Computed values

Formula; System; Theory; Remark; Oxygen-17 quadrupolar coupling C_Q [MHz]
InGaZnO4 with an amorphous structure; "O atom (bonded to 2 In, 1 Ga and 1 Zn; 3.75 Å from the defect) at an O vacancy (charge +2; the missing O was bonded to 1 In, 1 Ga and 1 Zn; nearest metals In at 2.1 Å, Ga at 2.3 Å, Zn at 2.4 Å, In at 3.0 Å and In at 3.4 Å)"; LAK on r2SCAN geometries; "such values missed their lab check; a learned potential made the glass"; -1.83